First-principles data

(101) surface of α-cristobalite SiO2 with a single-silanol density of 4.9 nm⁻², O atom (in C4H12NO3Si; bonded to C and O; accepting an H bond from O) of the adsorbed product of the step O-SiMe2(NMe2)* + O3 → O-SiMe(NMe2)(CH2-OOOH)* (earlier: SiMe2(NMe2)2 binds at O-H and loses NMe2 as HNMe2), coverage 0.61 per nm² | PBEsol ΔSCF on r2SCAN+rVV10 geometries (remark: its lab check passed, but had no case like this; the product may have lower forms) | O 1s binding energy (referenced to the vacuum level of the adsorbate-free surface, calibrated to one measured line): 539.31 eV | ΔBE(O 1s) vs. the substrate peak: 1.37 eV